Calculated properties

Si(111), with one H on each top Si atom, then modified (added HF: 5.2 per nm²), recoil ejection of F from the surface, kick along the outward normal to the F atom, which has 1 F-Si bond to the surface and is outermost, 1.15 nm² cell at 0 K / r2SCAN+rVV10 on r2SCAN geometries (remark: the same calculation in r2SCAN missed its lab check on differences between elements' cohesive energies) / frozen-geometry removal energy E$_{rem}$ of neutral F: 6.80 eV
amorphous In-Ga-Zn oxide (In:Ga:Zn = 5:1:3), O atom (bonded to 3 In and 1 Ga; 3.45 Å from the defect) at an O vacancy holding one H (charge +1; as H on metal; the missing O was bonded to 2 In and 2 Zn; nearest metals In at 1.9 Å, Zn at 2.0 Å, Zn at 2.4 Å, In at 2.6 Å and Ga at 3.5 Å) / DFT-r2SCAN (remark: such values missed their lab check; a learned potential made the glass) / C_Q(¹⁷O): -3.06 MHz / EFG asymmetry parameter η: 0.68
tetragonal HfO$_{2}$, hafnium-site yttrium (YHf) / DD-RSH-CAM (remark: this method missed its lab check) / highest thermodynamically stable charge state: 1 e / lowest thermodynamically stable charge state: -1 e
α-GaN, pair made of a gallium interstitial and gallium-site cadmium ($\mathrm{Ga_{i}}$–$\mathrm{Cd_{Ga}}$), charge +1, spin 1/2, about Cs symmetry, nucleus: Cd with 3 N at 2.05 to 2.21 Å and 1 Ga at 2.43 Å, part of the defect, 2.43 Å from the atom with the most spin / DD-PBE0 on HSE06 geometries (remark: this charge is never the stable one) / net spin within the atom's Voronoi cell: 0.019 electrons
pristine Mo(110), C atom (in CH3Si; bonded to 3 H and Si) of reacted SiMeCl3 (split into CH3Si (on Mo) and 3 × Cl (on Mo)), coverage 0.89 per nm² / RPBE ΔSCF on r2SCAN+rVV10 geometries (remark: its lab check passed, but had no case like this; other products may be lower) / C 1s binding energy (referenced to the Fermi level, calibrated to one measured line): 284.11 eV
m-Hf$_{0.5}$Zr$_{0.5}$O$_{2}$ (011) slab in vacuum (P21/c, 8 cation layers), Hf and Zr in alternate planes, with 1 × (3 O replaced by 2 N) on each face per 38 Å² cell / r2SCAN+rVV10 (remark: not checked against measurements) / effective coordination number (ECoN) of cation layer 1 from the higher-vacuum-level surface: 4.6 / effective coordination number (ECoN) of cation layer 2 from the higher-vacuum-level surface: 6.1 / effective coordination number (ECoN) of cation layer 3 from the higher-vacuum-level surface: 6.8 / effective coordination number (ECoN) of cation layer 4 from the higher-vacuum-level surface: 6.7 / effective coordination number (ECoN) of cation layer 5 from the higher-vacuum-level surface: 6.7 / effective coordination number (ECoN) of cation layer 6 from the higher-vacuum-level surface: 6.8
(100) face of palladium with one scandium atom incorporated substitutionally in its first atomic layer / r2SCAN+rVV10 on rescaled rev-vdW-DF2 geometries (remark: the same calculation in rev-vdW-DF2 missed its lab check on pure metals) / substitution energy of Sc for Pd relative to bulk Sc and bulk Pd: -3.56 eV / segregation energy E$_{seg}$ with respect to the same type of site at a depth of 3.9 Å (negative if this site is favoured): 0.32 eV
interstitial H in amorphous In-Hf-Zn oxide (In:Hf:Zn = 3:1:2), charge -1, as a hydroxyl whose O is bonded to Zn at 2.05 Å, Zn at 2.09 Å, Hf at 2.29 Å, with the next O 1.72 Å from H / DFT-r2SCAN (remark: a learned potential made the glass; this method's wavenumbers just missed their lab check) / ν_O-H (harmonic): 3396 cm⁻¹ / bond length d(O-H): 0.982 angstrom / Bader atomic charge of H: 0.59 e
Ir(111) slab, initially bare, with O surface coverage of 1.3 atoms per square nanometre, reaction 1/2 O2(g) → O(surface), 0.76 nm² cell / r2SCAN+rVV10 (remark: this method missed its lab check) / average ΔE of reaction over the coverage range from zero to the present coverage: -2.00 eV
α-cristobalite SiO2(101) with 4.9 single silanols per nm², band of the bend of OH bonded to Si (mixed with the bend of CH bonded to two C and Hf; Si-O stretch of O bonded to Hf and Si; the higher in wavenumber of 2 such; one mode per cell) at the reacting site after the step O-H* + Hf(MeCp)2Me(OMe) → O-Hf(MeCp)2(OMe)* + CH4, 1.6 nm² cell / DFT-PBEsol (remark: not checked against measurements; another conformer than in r2SCAN+rVV10; the product may have lower forms) / out-of-plane IR intensity per cell: 45 km/mol
attack of OH⁻ on SiF$_{3}$-OSn(OH)$_{3}$ (a cluster representing tin silicate) that breaks the Si–O bond in water, 3 further explicit waters, etchant at 1 mol/L, associative path / ωB97M-V/SMD//B3LYP-D4 (remark: this method missed its lab check; includes the metal's uptake of water; the metal may hold too few waters; forms with a further bridge, which can be much lower, were left out) / G(reactant complex) − G(separated reactants) at 25 °C: -108.0 kJ mol⁻¹ / Gibbs free energy difference ΔG at 25 °C of transition state 1 (Si-O formation accompanied by H transfer) with respect to the sum of the isolated reactants: -87.7 kJ mol⁻¹ / G$_{rel}$ of the 1st intermediate (adduct, T = 25 °C, referenced to separated reactants): -106.7 kJ mol⁻¹ / ΔG(separated reactants → TS2) at 25 °C with 2 H transfers in TS2: -77.5 kJ mol⁻¹ / second-intermediate free energy referenced to the free reactants (adduct, 25 °C): -101.8 kJ mol⁻¹ / ΔG(TS3, Si–O formation) vs. separated reactants at 25 °C: -85.6 kJ mol⁻¹
sapphire (Al$_{2}$O$_{3}$), pair made of aluminum-site zinc and aluminum-site zinc (ZnAl–ZnAl), in its lowest form at each charge / HSEsol (remark: the supercell may bias an open shell's anisotropy; not checked against measurements) / biaxial strain coefficient of the formation energy, (001) plane, tensile strain positive, charge state q = 0: -229 meV/% / rate of change of the formation energy with uniaxial-stress tensile strain along [100], q = 0, lowest value over orientations: -91 meV/% / rate of change of the formation energy with uniaxial-stress tensile strain along [100], q = 0, highest value over orientations: -75 meV/%
pristine Ni(111), ordered monolayer of the alkyne C10H18 (R-C≡CH → RCC* + ½ H2, R = octyl), 3.85 molecules per nm², 1 per cell / BEEF-vdW on rev-vdW-DF2 geometries (remark: not checked against measurements) / grafting energy per molecule from the vapour onto the ungrafted surface (favourable when negative): -1.64 eV / WF of the uncoated surface: 5.28 eV
w-Zn$_{0.67}$Mg$_{0.33}$O with 8.33% In and 4.17% compensating vacancies on the cation sublattice, stress-free, one quasi-random Zn26Mg16In4O48 cell / HSE06 on r2SCAN+rVV10 geometries (remark: this method missed its lab check) / calculated band-gap energy (counting any defect levels): 2.87 eV
amorphous GaZnO_x (Ga/Zn = 5/1), Ga atom (bonded to 4 O; 2.87 Å from the defect) at an O vacancy (charge +2; the missing O was bonded to 3 Ga; nearest metals Ga at 2.1 Å, Ga at 2.6 Å, Ga at 2.7 Å, Ga at 2.9 Å and Ga at 3.8 Å) / HSE06 on r2SCAN geometries (remark: such values missed their lab check; a learned potential made the glass; includes a lasting rearrangement of the glass) / ⁷¹Ga NMR quadrupolar coupling parameter C_Q: -17.6 MHz
cuprite Cu$_{2}$O, pair made of hydrogen at an interstitial site and copper-site sodium ($\mathrm{H_{i}}$–$\mathrm{Na_{Cu}}$), charge +1, C1 symmetry, local vibrational mode: the 3rd highest of 6, a bend or wag of H across its bond to O / DFT-r2SCAN (remark: the structure may be metastable in r2SCAN) / fractional contribution of the defect's hydrogen atom to the kinetic energy of the mode: 0.77 / mode kinetic energy fraction on O at 0.98 Å from the defect's H: 0.22 / angular deviation from ⟨110⟩ of the motion of the hydrogen atom in the defect: 22 degrees
HfSiO4 [I41/amd], Mn on Hf's site, charge +1, spin 2, about Cs symmetry, nucleus: Hf with 8 O at 2.06 to 2.38 Å, 3.9 Å from the atom with the most spin / DFT-HSE06 (remark: hardly checked against measurements for such a metal; the ground state is unsure; the isotropic part lacks core polarization) / ¹⁷⁷Hf HFC principal value A$_{ii}$ (lowest in magnitude): -3.28 MHz / principal component of A(¹⁷⁷Hf) with the second-largest magnitude: -3.29 MHz / ¹⁷⁷Hf principal hyperfine coupling constant (largest in magnitude): -3.45 MHz
reaction H2* → 2 H* on Si-terminated PtSi(011) (axes b < a < c) precovered with 6.3 Cl per nm², 1.58 nm² cell / harmonic transition-state theory on rev-vdW-DF2 (remark: this method missed its lab check on clean surfaces' barriers; the surface itself rearranges) / log10 of the rate constant of the forward reaction in s⁻¹ at 200 °C: 3.2 / log10 of the rate constant of the forward reaction in s⁻¹ at 300 °C: 4.2 / log10 of the rate constant of the forward reaction in s⁻¹ at 400 °C: 4.9 / base-10 logarithm of the per-site reverse rate constant in s⁻¹ at 300 °C and unit coverages: 7.9 / log10 of the reactive uptake coefficient at 300 °C, excluding site blocking by the layer: -6.9
adsorbed SiCl$_{3}$CH$_{3}$ on Co/Si-terminated CoSi$_{2}$(110) / detailed balance with unit sticking on r2SCAN+rVV10//rev-vdW-DF2 (remark: the same calculation in rev-vdW-DF2 missed its lab check on binding energies) / log10 k$_{des}$(200 °C) in s⁻¹: 11.1 / log10 k$_{des}$(300 °C) in s⁻¹: 11.9 / log10 k$_{des}$(400 °C) in s⁻¹: 12.4
β-Si$_{3}$N$_{4}$(0001) terminated with 6.0 NH$_{2}$ and 6.0 NH groups per nm², reaction N-SiHCl2* + NH2 → N-SiHCl(NH2)* + Cl (ligand's substitution by a radical; following N-H* + SiHCl3 → N-SiHCl2* + HCl; the grafted Si is bonded to one NH of the surface), 1.50 nm² cell / transition-state theory on r2SCAN+rVV10 (remark: not checked against measurements; a barrierless path may exist; a higher saddle may lie on the way; a lower path may exist; the products lie above the transition state) / log₁₀ of the rate of crossing the barrier from the gas, per free site, in s⁻¹, at p = 1 Torr and T = 200 °C: -0.1 / log₁₀ of the rate of crossing the barrier from the gas, per free site, in s⁻¹, at p = 1 Torr and T = 300 °C: 0.4 / log₁₀ of the rate of crossing the barrier from the gas, per free site, in s⁻¹, at p = 1 Torr and T = 400 °C: 0.7
pristine TiN(100), C atom (bonded to 3 H and Al; one of 2 alike) of intact adsorbed AlHMe2, coverage 0.86 per nm² / PBEsol ΔSCF on r2SCAN+rVV10 geometries (remark: not checked against measurements; the hole is probably overscreened in this small cell) / core-level C 1s binding-energy shift (relative to C bonded to 3 H and Al in gaseous AlHMe2, after adding the adsorbate-free surface's work function): -2.29 eV
CH$_{3}$CH(CH$_{3}$)NCH$_{2}$(ads) on NiAl(100) with Al termination / rev-vdW-DF2 (remark: this method missed its lab check on binding energies) / harmonic Gibbs free energy of adsorption at 10 Pa and 200 °C: -1.37 eV / harmonic Gibbs free energy of adsorption at 10 Pa and 300 °C: -1.08 eV / harmonic Gibbs free energy of adsorption at 10 Pa and 400 °C: -0.80 eV
TiAl [No. 123], freestanding [100]-oriented nanowire, 0.56 nm in diameter,, indices of the four-atom cell, 6 atoms per repeat, as Al3Ti3 / RPBE on rescaled r2SCAN geometries (remark: not checked against measurements) / E − E$_{bulk}$ per atom at 0 K: 1.472 eV per atom / excess energy per unit nominal surface area at 0 K: 1.99 J m-2
amorphous InZnO_x (In/Zn = 1/2), O atom (neighbours Zn at 1.95 Å (which has 5 O), Zn at 1.95 Å (4 O), Zn at 2.01 Å (5 O), In at 2.11 Å (5 O); 3.52 Å from the defect) at an O vacancy holding one H (charge +1; as H on metal; the missing O was bonded to 1 In and 3 Zn; nearest metals Zn at 1.7 Å, Zn at 2.0 Å, Zn at 2.3 Å, In at 2.8 Å and In at 3.1 Å) / HSE06 ΔSCF on r2SCAN geometries (remark: not checked against measurements; a learned potential made the glass; includes a lasting rearrangement of the glass; without the cell's charged background, about 0.2 eV higher per unit of positive charge) / O 1s core-level shift (CLS) from the mean O binding energy in the pristine film: 0.25 eV
clean NiSi(010) surface (indexed in Pnma with b as the shortest axis), O atom (bonded to C and Si; one of 2 alike) of intact adsorbed Si(OEt)4, coverage 0.44 per nm² / RPBE ΔSCF on r2SCAN+rVV10 geometries (remark: its lab check passed, but had no case like this; the thin slab distorts; the surface is metastable, as it has a lower form) / O 1s binding energy (referenced to the Fermi level, calibrated to one measured line): 533.72 eV
surface step Rh(CH$_{2}$CHCH$_{2}$)$_{3}$* + O* → Rh(CH$_{2}$CHCH$_{2}$)$_{2}$* + CH$_{2}$CHCH$_{2}$O* on the (111) face of rhodium / harmonic transition-state theory on r2SCAN+rVV10//rev-vdW-DF2 (remark: the same calculation in rev-vdW-DF2 missed its lab check on barriers; a lower path, on which other bonds change too, may exist; the barrier may be far too high, as the path may not begin at the reactant's lowest pose; only an estimate, as no saddle converged; the slab's lower magnetic state isn't used) / log10 k$_{fwd}$ (s⁻¹ per site, unit coverages) at 200 °C: 2.8 / log10 k$_{fwd}$ (s⁻¹ per site, unit coverages) at 300 °C: 4.6 / log10 k$_{fwd}$ (s⁻¹ per site, unit coverages) at 400 °C: 5.8
amorphous InGaZnO$_{4}$ cooled from the melt at 3 K/ps, O atom (bonded to 3 In at 2.08 to 2.13 Å), defect-free, quenched sample 6 / HSE06 on r2SCAN geometries (remark: such values missed their lab check; a learned potential made the glass) / C_Q(¹⁷O): 4.86 MHz
dissociation of adsorbed CH$_{3}$C(CH$_{2}$)CH$_{3}$ into adsorbed CH$_{3}$C(CH)CH$_{3}$ and H on the Al/Ru-terminated RuAl(110) surface / rev-vdW-DF2 (remark: not checked against measurements) / energy of reaction with all species adsorbed separately: -0.14 eV
exchange reaction SiBr$_{4}$(g) + In(CH$_{3}$)$_{3}$(g) → SiBr$_{3}$CH$_{3}$(g) + In(CH$_{3}$)$_{2}$Br(g) / transition-state theory with Eckart tunneling on r2SCAN-D4//ωB97X-D3(BJ) (remark: not checked against measurements) / log10 of the high-pressure-limit rate constant (cm³ molecule⁻¹ s⁻¹) at 100 °C: -29.1 / log10 of the high-pressure-limit rate constant (cm³ molecule⁻¹ s⁻¹) at 200 °C: -26.2 / log10 of the high-pressure-limit rate constant (cm³ molecule⁻¹ s⁻¹) at 300 °C: -24.4 / log10 of the high-pressure-limit rate constant (cm³ molecule⁻¹ s⁻¹) at 400 °C: -23.0
reaction Cu(hfac)(cod)(g) + 2 Al(C2H5)3(g) → CuAl(s) + Al(C2H5)2(hfac)(g) + cod(g) + 2 C2H4(g) + 2 C2H6(g), cod: 1,5-cyclooctadiene, hfac: hexafluoroacetylacetonate / r2SCAN+rVV10//rev-vdW-DF2 (remark: this method missed its lab check, putting depositions too far uphill) / electronic reaction energy ΔE$_{r}$: -2.19 eV / Gibbs free energy change at 200 °C for gaseous reactants and products each at 1 bar: -4.01 eV / Gibbs free energy change at 300 °C for gaseous reactants and products each at 1 bar: -4.37 eV / Gibbs free energy change at 400 °C for gaseous reactants and products each at 1 bar: -4.72 eV
CaF$_{2}$ [No. 225], migration of the potassium interstitial, path: the lowest for long-range travel, charge +1 / DFT-PBEsol (remark: not checked against measurements) / lowest principal component of the activation elastic dipole tensor, transition state minus the orientation average of the ground state (positive if the crystal expands): -1.9 eV / ΔP$_{2}$ (ΔP$_{1}$ ≤ ΔP$_{2}$ ≤ ΔP$_{3}$), principal values of the saddle-point elastic dipole minus the orientation-averaged ground-state dipole, positive = expansive: 5.2 eV / largest principal value of the saddle-point elastic dipole tensor relative to the orientationally averaged ground-state dipole tensor (positive for lattice expansion): 9.7 eV
substrate-free ZrO$_{2}$ film with a thickness of 8 cation layers, cut parallel to the (011) plane of the polar Pca21 crystal, polar axis c, with 1 × (O replaced by NH) on each face per 38 Å² cell / HSE06 on r2SCAN+rVV10 geometries (remark: not checked against measurements; includes the effect of the field from its faces' net charge; it may have no barrier to the lower form; only metastable) / slab excess energy over the bulk crystal and isolated NH$_{3}$ and H$_{2}$O at 0 K, divided by the combined area of both faces: 2.011 J m-2 / energy above the monoclinic bulk (space group P21/c), with NH$_{3}$ and H$_{2}$O referenced to the free molecules at 0 K: 656.1 meV per cation